Simulation summary

| Compound | Space group | System | Theory | Remark | Overall ΔE per removed atom [eV] |
|---|---|---|---|---|---|
| surface-fluorinated α-Al₂O₃(0001), 10.2 F nm⁻² | - | reaction Al* + 3 F* + CH4(g) → Al vacancy + AlF2(CH3)(g) + HF(g) at a top Al atom (originally bonded to 3 F and 3 O), in a rebuilt form of the surface, 1.37 nm² cell | HSE06-D3(BJ)//r2SCAN+rVV10 | r2SCAN+rVV10 missed its lab check on which materials etch; the surface has many rebuilt forms, and lower ones may exist | 6.19 |
| GaF3(01-12) with one added GaF3 unit | - | reaction Ga* + 3 F* + 3 HBr(g) → GaBr3(g) + 3 HF(g) at the added Ga atom (originally bonded to 6 F), 2.01 nm² cell | HSE06-D3(BJ)//r2SCAN+rVV10 | r2SCAN+rVV10 missed its lab check on which materials etch | 0.67 |
| ZnF₂ bulk | P42/mnm | etch reaction ZnF2(s) + N2H4(g) → ZnF2(N2H4)(g) | r2SCAN+rVV10 | - | 1.74 |
| (110) surface of CuCl | - | reaction Cu* + Cl* + 2 SMe2(g) → Cu vacancy + CuCl(SMe2)2(g) at a top Cu atom (originally bonded to 3 Cl), 1.60 nm² cell | RPBE//r2SCAN+rVV10 | not checked against measurements; the whole slab distorted, so it may not be the real surface | -0.20 |
| bulk SrF2 | Fm-3m | etch reaction SrF2(s) + NH3(g) → SrF2(NH3)(g) | r2SCAN+rVV10 | - | 3.77 |
| MnCl₂ bulk | R-3m | etch reaction MnCl2(s) + CF3COOH(g) → MnCl(CF3COO)(g) + HCl(g) | HSE06-D3(BJ)//r2SCAN+rVV10 | only r2SCAN+rVV10 has a lab check's verdict | 2.64 |
| fluorinated monoclinic HfO2(-111), with 18.3 F per nm² | - | reaction Hf* + 4 F* + 2 iPrOH(g) → Hf vacancy + HfF2(OiPr)2(g) + 2 HF(g) at a top Hf atom (originally bonded to 6 F; already out on the surface, 6.3 Å from its lattice site), in a rebuilt form of the surface, 1.31 nm² cell | rev-vdW-DF2//r2SCAN+rVV10 | r2SCAN+rVV10 missed its lab check on which materials etch; the surface has many rebuilt forms, and lower ones may exist; the surface is metastable, as it has a lower form | 2.71 |
| β-PbF2(111) | - | reaction Pb* + 2 F* + C2H6(g) → Pb vacancy + PbF(C2H5)(g) + HF(g) at a top Pb atom (originally bonded to 7 F), 1.35 nm² cell | RPBE//r2SCAN+rVV10 | r2SCAN+rVV10 missed its lab check on which materials etch; may include a rearrangement of the surface; the vacancy's form may be peculiar to r2SCAN+rVV10 | 4.60 |
| (100) surface of HfF₄ | - | reaction Hf* + 4 F* + 2 Htfac(g) → Hf vacancy + HfF2(tfac)2(g) + 2 HF(g) (tfac = trifluoroacetylacetonate) at a top Hf atom (originally bonded to 6 F), 1.52 nm² cell | HSE06-D3(BJ)//r2SCAN+rVV10 | r2SCAN+rVV10 missed its lab check on which materials etch | 2.74 |
| (001) surface of SnF₄ | - | reaction Sn* + 4 F* + 4 CH3OH(g) → Sn vacancy + Sn(OCH3)4(g) + 4 HF(g) at a top Sn atom (originally bonded to 6 F), 1.65 nm² cell | rev-vdW-DF2//r2SCAN+rVV10 | r2SCAN+rVV10 missed its lab check on which materials etch | 4.38 |
| CdF₂ bulk | Fm-3m | etch reaction CdF2(s) + TMEDA(g) → CdF2(TMEDA)(g) (TMEDA = tetramethylethylenediamine) | rev-vdW-DF2//r2SCAN+rVV10 | only r2SCAN+rVV10 has a lab check's verdict | 1.11 |
| fivefold site of FeF₃(01-12) | - | reaction Fe* + 3 F* + SiCl4(g) → Fe vacancy + FeF2Cl(g) + SiFCl3(g) at a top Fe atom (originally bonded to 5 F), 1.33 nm² cell | HSE06-D3(BJ)//r2SCAN+rVV10 | r2SCAN+rVV10 missed its lab check on which materials etch | 3.62 |
| amorphous ZrF4 | - | reaction Zr* + 4 F* + 2 HI(g) → Zr vacancy + ZrF2I2(g) + 2 HF(g) at a top Zr atom (originally bonded to 6 F), 1.39 nm² cell | rev-vdW-DF2//r2SCAN+rVV10 | r2SCAN+rVV10 missed its lab check on which materials etch; one site of one small amorphous model | 3.11 |
| 6-fold site of α-AlF₃(01-12) | - | reaction Al* + 3 F* + 2 NH3(g) → Al vacancy + AlF(NH2)2(g) + 2 HF(g) at a top Al atom (originally bonded to 6 F), 1.92 nm² cell | ωB97M-V//r2SCAN+rVV10 | r2SCAN+rVV10 missed its lab check on which materials etch | 7.33 |
| Ga₂O₃ bulk | C2/m | etch reaction 1/2 Ga2O3(s) + 3 HCl(g) + en(g) → GaCl3(en)(g) + 1.5 H2O(g) (en = ethylenediamine) | ωB97M-V//r2SCAN+rVV10 | only r2SCAN+rVV10 has a lab check's verdict | -1.59 |
| bulk ScF3 | Pm-3m | etch reaction ScF3(s) + Hdmae(g) → ScF2(dmae)(g) + HF(g) (dmae = 2-dimethylaminoethoxide) | HSE06-D3(BJ)//r2SCAN+rVV10 | only r2SCAN+rVV10 has a lab check's verdict | 3.22 |
| BaF₂ bulk | Fm-3m | etch reaction BaF2(s) + pyridine(g) → BaF2(py)(g) (py = pyridine) | rev-vdW-DF2//r2SCAN+rVV10 | only r2SCAN+rVV10 has a lab check's verdict | 2.98 |
| NiF₂ bulk | P42/mnm | etch reaction NiF2(s) + 2 Hhfac(g) → Ni(hfac)2(g) + 2 HF(g) | HSE06-D3(BJ)//r2SCAN+rVV10 | only r2SCAN+rVV10 has a lab check's verdict; a structure isn't fully relaxed; another spin state is close in energy | 1.55 |
| MgF₂ bulk | P42/mnm | etch reaction MgF2(s) + 2 H(Me2amd)(g) → Mg(Me2amd)2(g) + 2 HF(g) (Me2amd = N,N'-dimethylacetamidinate) | ωB97M-V//r2SCAN+rVV10 | only r2SCAN+rVV10 has a lab check's verdict | 4.41 |
| CoCl₂(10-14) plus one CoCl₂ unit | - | reaction Co* + 2 Cl* + H(Me2amd)(g) → CoCl(Me2amd)(g) + HCl(g) (Me2amd = N,N'-dimethylacetamidinate) at the added Co atom (originally bonded to 4 Cl), 1.49 nm² cell | r2SCAN+rVV10 | this method missed its lab check on which materials etch | 1.50 |
| fluorinated rutile SnO₂ (110) facet with 9.3 × 10¹⁴ F atoms/cm² | - | reaction Sn* + 4 F* + 3 HNMe2(g) → Sn vacancy + SnF(NMe2)3(g) + 3 HF(g) at a top Sn atom (originally bonded to 5 O and 1 F), 1.29 nm² cell | ωB97M-V//r2SCAN+rVV10 | r2SCAN+rVV10 missed its lab check on which materials etch; sensitive to the slab's thickness | 7.37 |
| LaF₃ bulk | P-3c1 | etch reaction LaF3(s) + 3 Hacnac(g) → La(acnac)3(g) + 3 HF(g) (acnac = 4-iminopent-2-en-2-olate) | RPBE//r2SCAN+rVV10 | only r2SCAN+rVV10 has a lab check's verdict | 3.58 |
| YF₃(010) plus one YF₃ unit | - | reaction Y* + 3 F* + 3 HCl(g) → YCl3(g) + 3 HF(g) at the added Y atom (originally bonded to 6 F), 1.66 nm² cell | HSE06-D3(BJ)//r2SCAN+rVV10 | r2SCAN+rVV10 missed its lab check on which materials etch | 3.27 |
| NiO bulk | Fm-3m | etch reaction NiO(s) + 2 HCl(g) + 2 PMe3(g) → NiCl2(PMe3)2(g) + H2O(g) | RPBE//r2SCAN+rVV10 | only r2SCAN+rVV10 has a lab check's verdict; another spin state is close in energy | -2.80 |